DFT results

We ran DFT (PBEsol) on a (11-20) film of Pt2Al3 (about 8 Å thick, with Ge for the outermost Al) and found that its average nearest-neighbor distance is 2.510 Å, its geometric thickness (center to center of the outermost atoms) is 6.677 Å and its shortest interatomic distance between a substituted site and the remainder of the film is 2.499 Å.

When a (010) slab of sodium ozonide (NaO3) [Imm2] (8.1 Å film) is calculated with HSE03 (remark: doubtful: it includes the strain energy of another functional's geometry), the γ_surf is 0.53 J/m².

When a (100) slab of barium chromate(VI) (BaCrO4) [I41/amd] (11.7 Å film) is calculated with HSE06 hybrid DFT, the conduction band minimum below the vacuum level is 3.86 eV.

We ran r²SCAN+SOC on a neutral Ti-on-Pd antisite defect (Ti_Pd) (site 2 of 4) in YTi2Pd9 [P4/mmm] (24-atom cell) and found that its mean density of states in a window of roughly ±0.4 eV centred on EF is 0.515 states/eV per atom.

When a Mo dopant on a Sn site (Mo_Sn) in 4H-stannic sulfide (1 in 8) is calculated with r2SCAN meta-GGA, the total spin magnetic moment of the cell is 2 μB and the max. atomic spin moment ms is 1.367 μB.

When a neutral Mg-site vacancy (V_Mg) (8-fold site) in Mg6IrBi2 [P31m] (27-atom cell) is calculated with HSE06 hybrid DFT, the mean density of states in a window of roughly ±0.4 eV centred on EF is 0.242 states/eV per atom.

We ran r2SCAN meta-GGA on Cd2MnSbO6 [C2/m] (remark: not the ground state) and found that its unit cell dimension a is 9.570 Å, its length of lattice vector b is 5.425 Å and its c is 5.294 Å.

When a Hf dopant on a Nb site (Hf_Nb) (site 2 of 2) in PtTiNb2S8 [P3m1] (1 in 8) is calculated with rVV10, the substitutional energy is -1.40 eV.

We ran r2SCAN meta-GGA on a (11-20) slab of ScZrP2 [R-3m] (9.2 Å film) and found that its calculated bandgap energy is 0.00 eV.

When Mo7WCr [Fmm2] is calculated with HISS (remark: doubtful: it includes the strain energy of another functional's geometry), the Mo8Cr–W8Cr mixing energy (I4/mmm endmembers as reference) is -3.525 meV/atom.

When ErMn2Si2 [I4/mmm] is calculated with HSE06 hybrid DFT, the calculated bandgap energy is 0.00 eV.

When an Al dopant on a Zn site (Al_Zn) (site 5 of 6) in ordered ZnSe0.125Te0.875 [Pmm2] (1 in 16) is calculated with r²SCAN+D4, the substitutional energy is 1.41 eV.

When palladium(II) selenite (PdSeO3) [P21/m] is calculated with r²SCAN+rVV10, the formation energy per atom is -0.74 eV/atom.

When a Sc dopant on a Hf site (Sc_Hf) (13-fold site) in Hf5Te4 [I4/m] (1 in 15) is calculated with HSE06 hybrid DFT, the substitutional energy is -0.57 eV.

When a neutral Sb interstitial (Sb_i) in In3As2Sb [P-3m1] (24-atom cell) is calculated with mBEEF, the mean density of states in a window of roughly ±0.4 eV centred on EF is 0.318 states/eV per atom.

We ran r2SCAN meta-GGA on KI2 [C2/m] and found that its volume is 50.3 Å3/atom.

When a (001) slab of InAl8 [I4/mmm] (8.0 Å film) is calculated with TASK (remark: doubtful), the mean density of states in a window of roughly ±0.2 eV centred on EF is 0.405 states/eV per atom.

We ran r2SCAN meta-GGA on a Ni dopant on a Cu site (Ni_Cu) in PtAgCu2 [I4/mmm] (1 in 16) and found that its unit cell dimension a is 4.055 Å, its c is 6.707 Å, its average bond length at the dopant site (12 nearest neighbors) is 2.701 Å and its ΔV/V (per-atom volumes) is -0.285 %.

When a (0001) slab of Au2AgZn4 [R-3m] (13.8 Å film) is calculated with HSE06 hybrid DFT, the mean density of states in a window of roughly ±0.2 eV centred on EF is 0.254 states/eV per atom.

We ran r2SCAN meta-GGA on TiCu3 [Pm-3m] and found that its unit cell dimension a is 3.741 Å, its density ρ is 7.565 g/cm^3, its average nearest-neighbor distance is 2.645 Å and its average distance from Cu to its 12 nearest neighbors is 2.645 Å.

When a (010) slab of Ti2TaMo6 [C2/m] (6.6 Å film) is calculated with r2SCAN meta-GGA, the γ_surf is 2.98 J/m².

We ran HSE06 hybrid DFT on TiRuO3 [P21/m] and found that its unit cell dimension a is 5.429 Å, its length of lattice vector b is 3.100 Å, its c is 7.134 Å, its density ρ is 5.691 g/cm^3, its average nearest-neighbor distance is 1.993 Å and its β (conventional cell) is 106.8 deg.

When a (11-20) slab of HfAgZn [P-6m2] (6.8 Å film) is calculated with HSE06 hybrid DFT (remark: doubtful: it includes the strain energy of another functional's geometry), the γ_surf is 1.56 J/m².

When a Gd dopant on a La site (Gd_La) (site 1 of 2) in CaLa5S8 [I-4] (1 in 10) is calculated with DFT (PBEsol), the substitutional energy is 0.18 eV.